DFT results

1. CsY$_3$Zn$_4$Te$_2$ in P$\bar{3}$m1: DFT-r2SCAN (remark: the magnetic order is undecided) largest local moment 0.05 Bohr magnetons, volume magnetization μ$_{0M}$ 0.01 T, magnitude of the spin polarisation of the Fermi-level density of states 18 %
2. ThTeS in Pnma: DFT-HSE06 computed electronic band gap 0.7 eV